Computed values

Cs4BeAs2 (No. 166) by PET-OMAD-S (machine-learned potential) => single-crystal elastic constant C44 4.15 GPa, maximum zone-centre vibrational frequency of the computational cell 760.3 cm^-1, polycrystalline Poisson's ratio ν (Hill average) 0.325, polycrystalline P-wave velocity 2.331 km/s, shear sound speed (polycrystalline) 1.187 km/s, elastic Debye temperature θD 114.7 K
LaPtRhGe2 (No. 129) by MACE-MPA-0 (machine-learned potential) => single-crystal elastic constant C44 45.57 GPa, polycrystalline Poisson's ratio ν (Hill average) 0.347, polycrystalline P-wave velocity 4.065 km/s, shear sound speed (polycrystalline) 1.965 km/s, elastic Debye temperature θD 244.5 K